Calculated properties

PET-OMAD-S (machine-learned potential) run on PtAuBi₂ (R3̄m) (remark: doubtful: it relaxed to a cell whose proportions differ from the given one's by over 8%) finished: lowest optical phonon at the zone centre (negative if imaginary) = 61.43 cm⁻¹